Computed values

compound & space group & case & functional & volume [Å³/atom] \\
\hline
KNaO & #216 & at p = 10 GPa & PBE+D3(BJ) & 15.1 \\